Task: estimate the r2SCAN+rVV10 result for Cs3CdI5 (I4/mcm).
Answer: mean refractive index change per unit pressure 63.89 10⁻³ per GPa, maximum stress-optic coefficient 12 per TPa, maximum acousto-optical figure of merit n⁶p²/(ρv³) for longitudinal sound waves 70.69 10⁻¹⁵ s³/kg and largest Brillouin scattering figure of merit n⁷p²/ρv 427.4 10⁻⁹ m² s/kg

Task: estimate the r2SCAN+rVV10 result for cesium dibromoiodide (R-3m).
Answer: mean refractive index change per unit pressure 62.33 10⁻³ per GPa, maximum stress-optic coefficient 57.39 per TPa, maximum acousto-optical figure of merit n⁶p²/(ρv³) for longitudinal sound waves 143.39 10⁻¹⁵ s³/kg and largest Brillouin scattering figure of merit n⁷p²/ρv 1362 10⁻⁹ m² s/kg

Task: estimate the r2SCAN result for Sr2MgO2F2 (I4/mmm).
Answer: mean refractive index change per unit pressure 1.05 10⁻³ per GPa, maximum stress-optic coefficient 2.75 per TPa, maximum acousto-optical figure of merit n⁶p²/(ρv³) for longitudinal sound waves 0.31 10⁻¹⁵ s³/kg and largest Brillouin scattering figure of merit n⁷p²/ρv 24.2 10⁻⁹ m² s/kg

Task: estimate the r2SCAN+rVV10 result for Tl2MoO4 (C2).
Answer: mean refractive index change per unit pressure 44.62 10⁻³ per GPa, maximum stress-optic coefficient 51.63 per TPa, maximum acousto-optical figure of merit n⁶p²/(ρv³) for longitudinal sound waves 166.9 10⁻¹⁵ s³/kg and largest Brillouin scattering figure of merit n⁷p²/ρv 1048.8 10⁻⁹ m² s/kg

Q: What does r2SCAN+rVV10 give for SrSbS2Cl (Pnma)?
A: The mean refractive index change per unit pressure is 29.40 10⁻³ per GPa, the maximum stress-optic coefficient is 66.2 per TPa, the maximum acousto-optical figure of merit n⁶p²/(ρv³) for longitudinal sound waves is 46.88 10⁻¹⁵ s³/kg and the largest Brillouin scattering figure of merit n⁷p²/ρv is 1969.9 10⁻⁹ m² s/kg.

Task: estimate the r2SCAN+rVV10 result for Sr2H2IBr (P21/m).
Answer: mean refractive index change per unit pressure 37.08 10⁻³ per GPa, maximum stress-optic coefficient 19.88 per TPa, maximum acousto-optical figure of merit n⁶p²/(ρv³) for longitudinal sound waves 67.6 10⁻¹⁵ s³/kg and largest Brillouin scattering figure of merit n⁷p²/ρv 426.9 10⁻⁹ m² s/kg

Q: What does r2SCAN+rVV10 give for Cs2NaSbCl6 double perovskite (Fm-3m)?
A: The mean refractive index change per unit pressure is 21.86 10⁻³ per GPa, the maximum stress-optic coefficient is 5.6 per TPa, the maximum acousto-optical figure of merit n⁶p²/(ρv³) for longitudinal sound waves is 11.09 10⁻¹⁵ s³/kg and the largest Brillouin scattering figure of merit n⁷p²/ρv is 210 10⁻⁹ m² s/kg.

Q: What does r2SCAN+rVV10 give for lithium hexatitanate (C2/m)?
A: The mean refractive index change per unit pressure is 0.38 10⁻³ per GPa, the maximum stress-optic coefficient is 31 per TPa, the maximum acousto-optical figure of merit n⁶p²/(ρv³) for longitudinal sound waves is 1.56 10⁻¹⁵ s³/kg and the largest Brillouin scattering figure of merit n⁷p²/ρv is 182.6 10⁻⁹ m² s/kg.

Task: estimate the r2SCAN+rVV10 result for Rb3Cu3P2 (R-3m).
Answer: mean refractive index change per unit pressure 39.07 10⁻³ per GPa, maximum stress-optic coefficient 88 per TPa, maximum acousto-optical figure of merit n⁶p²/(ρv³) for longitudinal sound waves 126.92 10⁻¹⁵ s³/kg and largest Brillouin scattering figure of merit n⁷p²/ρv 919.7 10⁻⁹ m² s/kg

Task: estimate the r2SCAN+rVV10 result for NaAgO (I4/mmm).
Answer: mean refractive index change per unit pressure 13.44 10⁻³ per GPa, maximum stress-optic coefficient 17.9 per TPa, maximum acousto-optical figure of merit n⁶p²/(ρv³) for longitudinal sound waves 11.29 10⁻¹⁵ s³/kg and largest Brillouin scattering figure of merit n⁷p²/ρv 395.2 10⁻⁹ m² s/kg

Q: What does r2SCAN+rVV10 give for AgScS2 (P3m1)?
A: The mean refractive index change per unit pressure is 12.12 10⁻³ per GPa, the maximum acousto-optical figure of merit n⁶p²/(ρv³) for longitudinal sound waves is 17.38 10⁻¹⁵ s³/kg and the largest Brillouin scattering figure of merit n⁷p²/ρv is 1733 10⁻⁹ m² s/kg.

Q: What does r2SCAN+rVV10 give for BiMgO(BO3) (Pnma)?
A: The mean refractive index change per unit pressure is 1.82 10⁻³ per GPa, the maximum stress-optic coefficient is 5.5 per TPa, the maximum acousto-optical figure of merit n⁶p²/(ρv³) for longitudinal sound waves is 2.00 10⁻¹⁵ s³/kg and the largest Brillouin scattering figure of merit n⁷p²/ρv is 68.8 10⁻⁹ m² s/kg.

Q: What does r2SCAN give for Li2TiCl6 (P-31m)?
A: The mean refractive index change per unit pressure is 28.17 10⁻³ per GPa, the maximum stress-optic coefficient is 12.45 per TPa, the maximum acousto-optical figure of merit n⁶p²/(ρv³) for longitudinal sound waves is 19.67 10⁻¹⁵ s³/kg and the largest Brillouin scattering figure of merit n⁷p²/ρv is 1019.1 10⁻⁹ m² s/kg.

Task: estimate the PBEsol result for sodium hydrogen selenide (Pmn2_1).
Answer: mean refractive index change per unit pressure 36.54 10⁻³ per GPa, maximum stress-optic coefficient 74.88 per TPa and maximum acousto-optical figure of merit n⁶p²/(ρv³) for longitudinal sound waves 236.74 10⁻¹⁵ s³/kg

Q: What does r2SCAN give for NaAlTe2 (Pna2_1)?
A: The mean refractive index change per unit pressure is 35.87 10⁻³ per GPa, the maximum stress-optic coefficient is 82.36 per TPa, the maximum acousto-optical figure of merit n⁶p²/(ρv³) for longitudinal sound waves is 23.22 10⁻¹⁵ s³/kg and the largest Brillouin scattering figure of merit n⁷p²/ρv is 399.4 10⁻⁹ m² s/kg.

Q: What does r2SCAN+rVV10 give for LiSeH (P4_1)?
A: The mean refractive index change per unit pressure is 30.76 10⁻³ per GPa, the maximum acousto-optical figure of merit n⁶p²/(ρv³) for longitudinal sound waves is 38.58 10⁻¹⁵ s³/kg and the largest Brillouin scattering figure of merit n⁷p²/ρv is 693 10⁻⁹ m² s/kg.

Task: estimate the r2SCAN+rVV10 result for Tl2ZnI4 (P2_1).
Answer: mean refractive index change per unit pressure 87.18 10⁻³ per GPa, maximum acousto-optical figure of merit n⁶p²/(ρv³) for longitudinal sound waves 328.8 10⁻¹⁵ s³/kg and largest Brillouin scattering figure of merit n⁷p²/ρv 2577.3 10⁻⁹ m² s/kg

Task: estimate the r2SCAN+rVV10 result for lithium thioantimonite (R3m).
Answer: mean refractive index change per unit pressure 33.78 10⁻³ per GPa, maximum stress-optic coefficient 30.5 per TPa, maximum acousto-optical figure of merit n⁶p²/(ρv³) for longitudinal sound waves 44.72 10⁻¹⁵ s³/kg and largest Brillouin scattering figure of merit n⁷p²/ρv 865 10⁻⁹ m² s/kg

Q: What does r2SCAN+rVV10 give for Na2TaNbO6 (R3)?
A: The mean refractive index change per unit pressure is 3.87 10⁻³ per GPa, the maximum stress-optic coefficient is 20.9 per TPa, the maximum acousto-optical figure of merit n⁶p²/(ρv³) for longitudinal sound waves is 5.76 10⁻¹⁵ s³/kg and the largest Brillouin scattering figure of merit n⁷p²/ρv is 481.4 10⁻⁹ m² s/kg.

Q: What does r2SCAN+rVV10 give for cesium dichloroiodide (R-3m)?
A: The mean refractive index change per unit pressure is 49.10 10⁻³ per GPa, the maximum stress-optic coefficient is 33.26 per TPa, the maximum acousto-optical figure of merit n⁶p²/(ρv³) for longitudinal sound waves is 71.1 10⁻¹⁵ s³/kg and the largest Brillouin scattering figure of merit n⁷p²/ρv is 925.4 10⁻⁹ m² s/kg.

Q: What does r2SCAN+rVV10 give for K2CdI2F2 (I4/mmm)?
A: The mean refractive index change per unit pressure is 27.18 10⁻³ per GPa, the maximum stress-optic coefficient is 10.08 per TPa and the maximum acousto-optical figure of merit n⁶p²/(ρv³) for longitudinal sound waves is 29.1 10⁻¹⁵ s³/kg.

Task: estimate the r2SCAN+rVV10 result for Ba2SbI (R-3m).
Answer: mean refractive index change per unit pressure 58.06 10⁻³ per GPa, maximum stress-optic coefficient 17.88 per TPa and maximum acousto-optical figure of merit n⁶p²/(ρv³) for longitudinal sound waves 164.4 10⁻¹⁵ s³/kg

Task: estimate the r2SCAN result for Mg(CN)2 (P-43m).
Answer: mean refractive index change per unit pressure 6.05 10⁻³ per GPa, maximum acousto-optical figure of merit n⁶p²/(ρv³) for longitudinal sound waves 1.39 10⁻¹⁵ s³/kg and largest Brillouin scattering figure of merit n⁷p²/ρv 66.9 10⁻⁹ m² s/kg

Task: estimate the r2SCAN result for CsNaO (P2_1/c).
Answer: mean refractive index change per unit pressure 11.11 10⁻³ per GPa, maximum stress-optic coefficient 37.3 per TPa, maximum acousto-optical figure of merit n⁶p²/(ρv³) for longitudinal sound waves 15.93 10⁻¹⁵ s³/kg and largest Brillouin scattering figure of merit n⁷p²/ρv 106.5 10⁻⁹ m² s/kg

Task: estimate the r2SCAN+rVV10 result for rocksalt lithium iodide.
Answer: mean refractive index change per unit pressure 27.51 10⁻³ per GPa, maximum stress-optic coefficient 6.47 per TPa and maximum acousto-optical figure of merit n⁶p²/(ρv³) for longitudinal sound waves 14.6 10⁻¹⁵ s³/kg

Q: What does r2SCAN+rVV10 give for Cs2TiOF4 (P4mm)?
A: The mean refractive index change per unit pressure is 20.57 10⁻³ per GPa, the maximum stress-optic coefficient is 25.5 per TPa, the maximum acousto-optical figure of merit n⁶p²/(ρv³) for longitudinal sound waves is 48.57 10⁻¹⁵ s³/kg and the largest Brillouin scattering figure of merit n⁷p²/ρv is 286 10⁻⁹ m² s/kg.

Task: estimate the r2SCAN result for Tl2(OH)Cl (P2_1/m).
Answer: mean refractive index change per unit pressure 86.70 10⁻³ per GPa, maximum stress-optic coefficient 100.25 per TPa, maximum acousto-optical figure of merit n⁶p²/(ρv³) for longitudinal sound waves 388.04 10⁻¹⁵ s³/kg and largest Brillouin scattering figure of merit n⁷p²/ρv 2104.5 10⁻⁹ m² s/kg

Task: estimate the r2SCAN+rVV10 result for beta-thallium tellurite.
Answer: mean refractive index change per unit pressure 60.35 10⁻³ per GPa, maximum stress-optic coefficient 45.39 per TPa, maximum acousto-optical figure of merit n⁶p²/(ρv³) for longitudinal sound waves 292.56 10⁻¹⁵ s³/kg and largest Brillouin scattering figure of merit n⁷p²/ρv 2333 10⁻⁹ m² s/kg

Q: What does r2SCAN+rVV10 give for Ba(SH)(SeH) (P-1)?
A: The mean refractive index change per unit pressure is 36.94 10⁻³ per GPa, the maximum acousto-optical figure of merit n⁶p²/(ρv³) for longitudinal sound waves is 69.86 10⁻¹⁵ s³/kg and the largest Brillouin scattering figure of merit n⁷p²/ρv is 887 10⁻⁹ m² s/kg.

Task: estimate the PBEsol result for CsAg2PS4 (C2).
Answer: mean refractive index change per unit pressure 122.15 10⁻³ per GPa and largest Brillouin scattering figure of merit n⁷p²/ρv 2074.8 10⁻⁹ m² s/kg

Q: What does r2SCAN+rVV10 give for chalcopyrite magnesium silicon phosphide?
A: The mean refractive index change per unit pressure is -0.26 10⁻³ per GPa, the maximum stress-optic coefficient is 29.91 per TPa, the maximum acousto-optical figure of merit n⁶p²/(ρv³) for longitudinal sound waves is 2.58 10⁻¹⁵ s³/kg and the largest Brillouin scattering figure of merit n⁷p²/ρv is 112 10⁻⁹ m² s/kg.

Q: What does r2SCAN+rVV10 give for potassium metaborate (R-3c)?
A: The mean refractive index change per unit pressure is 9.58 10⁻³ per GPa, the maximum stress-optic coefficient is 6.4 per TPa, the maximum acousto-optical figure of merit n⁶p²/(ρv³) for longitudinal sound waves is 3.87 10⁻¹⁵ s³/kg and the largest Brillouin scattering figure of merit n⁷p²/ρv is 116.4 10⁻⁹ m² s/kg.